{"formula": "orthorhombic Ba2Nb2O7", "sg": "#36", "case": "absolute temperature 600 K", "xc": "r2SCAN", "lattice thermal conductivity (a) [W/(m K)]": 2.6, "lattice thermal conductivity (b) [W/(m K)]": 1.0, "lattice thermal conductivity (c) [W/(m K)]": 1.3}